r²SCAN run on Ti substituting for Al at the Σ3 (111)[1-10] symmetric tilt grain boundary in CsCl-type IrAl, most stable site, one solute atom per 0.62 nm² finished: nearest Ir neighbor distance of the Ti solute = 2.76 Å, nearest Al neighbor distance of the Ti solute = 3.13 Å, Bader charge on the Ti solute atom = 1.63 e, Voronoi volume of the Ti solute = 17.4 Å3